Simulation summary

Crystal  Symmetry  Case  Functional  Step in an electron's potential energy across the fault (going towards the cation face) [eV]
SiC  F-43m  coherent twin boundary on (111), a rotation twin  PBEsol on r2SCAN geometries  0.122